Calculated properties

## GaAs, complex formed by Zn on the Ga site and Te on the As site (Zn_Ga–Te_As), charge 0, atom: Te with 3 Ga at 2.65 Å and 1 Zn at 2.68 Å, part of the defect
HSE06 ΔSCF on r2SCAN geometries results
remark: such values missed their lab check, which had only other elements; one k-point can split like atoms by about 0.3 eV
Te 3d core-level binding energy shift relative to substitutional Te on the As site in charge state +1: -0.45 eV